[r2SCAN on HSE06 geometries] 4H-silicon carbide (P63mc), V_Si–F_i complex, 4H polytype, charge 0, spin 3/2, on the hexagonal site of Si, about Cs symmetry, nucleus: C with 4 Si at 1.87 to 1.90 Å, 2.87 Å from the atom with the most spin, mean of 2 alike (remark: a state with opposed spins is lower; not HSE06's ground state; in a test radical the isotropic part was over 25% off the all-electron value): isotropic ¹³C hyperfine coupling constant = 8.08 MHz, ¹³C anisotropic hyperfine parameter b (A∥ = a + 2b) = 1.56 MHz